| crystal | space group | system | theory | remark | result |
|---|---|---|---|---|---|
| orthorhombic RuLaC$_2$ | Cmcm | shear strain of +3% between the [001] and [100] directions | MACE-MPA-0 (machine-learned potential) | - | energy relative to the unstrained cell 3.906 meV/atom; shear stress 2.858 GPa |
| rhombohedral Al$_2$PdFe$_4$ | R$\bar{3}$m | external pressure of 2 GPa | DFT-PBEsol | - | density of states within about 0.2 eV of the Fermi level 0.428 states/eV per atom; spin polarisation near the Fermi level 12.47 %; largest spin moment on one atom 2.216 μB |
| tetragonal Ni$_2$VGe | I4/mmm | - | PET-OMat-S (machine-learned potential) | - | formation energy -0.2 eV/atom |
| monoclinic ordered PdNiSn$_{0.5}$Ge$_{0.5}$ | C2/m | - | rVV10 | doubtful: it includes the strain energy of another functional's geometry | formation energy -0.3 eV/atom |